Computed values

β-silicon nitride, Si vacancy (V_Si), charge -1, spin 1/2, about C1 symmetry, nucleus: N with 3 Si at 1.74 to 1.75 Å, 2.59 Å from the atom with the most spin | PBEsol on HSE06 geometries | ¹⁴N isotropic hyperfine coupling constant 8.48 MHz | ¹⁴N anisotropic hyperfine constant b (A∥ = a + 2b) 6.00 MHz | CQ(¹⁴N) -1.54 MHz | site spin magnetisation (Voronoi-cell integration) 0.114 electrons